Formula & Symmetry & Method & Elastic constant (C11) [GPa] & Elastic constant (C12) [GPa] & Elastic constant (C13) [GPa] & Elastic constant (C33) [GPa] & Elastic constant (C44) [GPa] \\
\hline
Y$_5$AuSn$_3$ & P6$_3$/mcm & DFT (r2SCAN) & 145 & 49.6 & 37.9 & 91.5 & 39.3 \\